{"formula": "Heusler alloy GeRu2Ti", "xc": "r2SCAN", "mass density [g cm⁻³]": 9.73, "energy relative to competing phases [meV/atom]": -209, "cohesive energy E_c [eV per atom]": 6.04}
{"formula": "LiScO2 (lithium scandium oxide)", "sg": "I41/amd, no. 141", "xc": "BEEF-vdW", "mass density [g cm⁻³]": 3.34}